DFT results

crystal	space group	functional	remark	result
NaSrBiO3	P21/m	r2SCAN shifted to the HSE06 gap	-	photon energy hν at the 1 per micron onset of direct absorption 3.47 eV; calculated E$_{onset}$ − E$_g$ 0.17 eV; photon energy hν at the 10 per micron onset of direct absorption 4.10 eV; coefficient of direct absorption for 589 nm light 0.00 per μm; photovoltaic efficiency limit of a 0.5 μm film from direct optical transitions 1.3 %
monoclinic C$_{15}$H$_{12}$BrClN$_2$O$_3$	Cc	r2SCAN+rVV10	-	E$_{hull}$ 323 meV/atom; cohesive energy (E$_{coh}$) 5.00 eV atom⁻¹; density 1.79 g/cm³
Li2CeCmMo4O16	P-4	r2SCAN+U	-	nearest-neighbour Mo–O distance 1.77 Å; nearest-neighbour Li–O distance 2.27 Å; closest curium–oxygen separation 2.41 Å; nearest-neighbour Ce–O distance 2.47 Å
HfZrV2As2	I4mm	r2SCAN	-	bulk resistivity times mean free path along the axis where the product is largest 22.4 ×10⁻¹⁶ Ω m²
tetragonal Sc$_2$TiZnN	P4/mmm	r2SCAN	metallic, and in good metals electrons carry most of the heat	bulk modulus divided by modulus of rigidity 1.29; longitudinal wave velocity 7.59 km s⁻¹; transverse elastic wave velocity v$_t$ 4.69 km s⁻¹; mean sound velocity v$_m$ 5.17 km s⁻¹; characteristic Debye temperature Θ 615 K; minimum lattice thermal conductivity κ$_{min}$ 1.5 W/m·K
rhombohedral Na$_4$(BrO$_3$)(ClO$_3$)$_3$	R3	r2SCAN	-	electron eff. mass (ab plane) 15 mₑ
Sr2MgPt4As3	P-4m2	r2SCAN	-	per-atom electron population of the occupied Pt(5d) states 9.1; E$_F$-referenced center of mass of the occupied Pt 5d partial DOS -3.55 eV; per-atom electron population of the occupied As(4s) states 1.7; E$_F$-referenced center of mass of the occupied As 4s partial DOS -11.88 eV; per-atom electron population of the occupied As(4p) states 3.9; E$_F$-referenced center of mass of the occupied As 4p partial DOS -4.34 eV
tetragonal VNi$_6$Pd	P4/mmm	r2SCAN	-	J$_s$ 0.15 T; P(E$_F$) -58 %
B20 rhodium silicide	P2$_1$3	r2SCAN	-	average net Bader charge per Rh atom -0.80 e; average net Bader charge per Si atom 0.80 e
CoVTe4	No. 31	r2SCAN+rVV10	-	calculated E$_g$^SOC 0.00 eV
SrLaMnNbO6	Pc	HSE06	-	calculated E$_{gap}$ 3.43 eV
MnB4	Immm	r2SCAN	-	D(E$_F$) 0.058 per eV per atom
tetragonal Ca$_4$BiAsN	I4mm	r2SCAN+rVV10	-	R at λ = 450 nm 24 %; R at λ = 550 nm 15 %; R at λ = 633 nm 8 %; R at λ = 650 nm 7 %
Y2Cu2Ge3	Cmcm	r2SCAN	-	per-atom electron population of the occupied Ge(4p) states 3.1; E$_F$-referenced center of mass of the occupied Ge 4p partial DOS -3.57 eV
trigonal FeNi$_3$Ga$_2$	P$\bar{3}$m1	r2SCAN	-	zz component of the Fe electric-field-gradient tensor in its principal axis system -0.43 ×10²¹ V/m²; electric field gradient asymmetry η at the iron nucleus 0.00; zz component of the Ga electric-field-gradient tensor in its principal axis system 1.33 ×10²¹ V/m²; electric field gradient asymmetry η at the gallium nucleus 0.00; magnitude of e²qQ/h at the Ga site 5.51 MHz; highest nuclear quadrupole resonance frequency of gallium 2.76 MHz
tetragonal La$_2$Rh$_3$CuP$_4$	P$\bar{4}$m2	r2SCAN	-	atomic volume 17.0 Å³ per atom